At the optB88-vdW level, a neutral P vacancy defect (next to 6 Y) in Y3InP4 [#221] (supercell size: 32 atoms, reference: pure elements) (remark: doubtful: it includes the strain energy of another functional's geometry) shows an energy of formation of 3.46 eV.